* 3C-silicon carbide (space group F-43m, No. 216), V_Si, total magnetic moment 2 μB for q = 0 and 3 μB for q = -1, metastable configuration at q = 0: DD-r²SCAN (remark: may be a broken-symmetry spin state; such barriers missed their lab check, and real ones can be far lower) classical capture barrier from the configuration-coordinate curves (electron capture at charge 0) 0.76 eV, Marcus capture barrier (electron capture at charge 0) 0.75 eV, classical capture barrier from the configuration-coordinate curves (hole capture at charge -1) 1.92 eV, Marcus capture barrier (hole capture at charge -1) 1.80 eV